First-principles data

Task: estimate the PBEsol result for CoAg3 (Pmm2) (-1.5% uniaxial strain along [100]).
Answer: total magnetic moment per atom 0.42 Bohr magnetons per atom

Q: What does revPBE give for Co3HgC (Pm-3m)?
A: The total magnetic moment per atom is 0.28 Bohr magnetons per atom.

Task: estimate the WC result for MnNi3 (Pmmm).
Answer: total magnetic moment per atom 1.24 Bohr magnetons per atom
As measured, Ni0.75Mn0.25 (Pm-3m) has a saturation moment per atom of 1.02 μB (atomically ordered).

Q: What does PBE give for Fe8Nb6Ni8Si7 (Fm-3m)?
A: The total magnetic moment per atom is 0.07 Bohr magnetons per atom.